Calculated properties

According to r2SCAN+rVV10, two-layer AsI₃ (remark: this method failed a lab check: normal stiffness) has a layer-breathing force constant per unit area (K_z) of 25.1 GPa/nm.
According to r2SCAN+rVV10, two-layer NbFeTe₄ has a layer-breathing force constant per unit area (K_z) of 52.9 GPa/nm, a tangential stiffness of 19.3 GPa/nm and an interlayer gap d_gap (nucleus to nucleus) of 2.783 Å.